1. bare W(110) versus amorphous Si3N4 with 4.3 NH2 and 4.3 NH per nm², initial uptake of (cyclopentadienyl)trimethoxohafnium after the inhibitor (dimethylamino)trimethylsilane (100 Pa; a layer with a one-molecule gap in each cell wherever it stays), precursor at 10 Pa: transition-state theory on optB88-vdW//r2SCAN+rVV10 (no better than guessing on published processes) (remark: r2SCAN+rVV10 missed its lab check on sticking probabilities; first steps on ideal surfaces, not a film's selectivity; one patch of a glass that a learned potential made; the slab has a lower form; this approach missed its lab check on selectivity; uptake on W(110) may be too high) log10 of the uptake rate on W(110) over that on Si3N4 (150 °C) 3.2, log10 of the uptake rate on W(110) over that on Si3N4 (250 °C) 3.8, log10 of the uptake rate on W(110) over that on Si3N4 (350 °C) 4.5